When Rb2NaInP2 (Ibam) is calculated with r2SCAN+rVV10 shifted to the HSE06 gap, the computed onset–gap separation (E_onset − E_gap) is 0.19 eV, the threshold energy for direct absorption of 10 per micrometer is 2.57 eV, the α_dir(589 nm) is 2.1 per μm and the η_max of an ideal 0.5 μm thick solar cell (direct transitions only) is 21.3 %.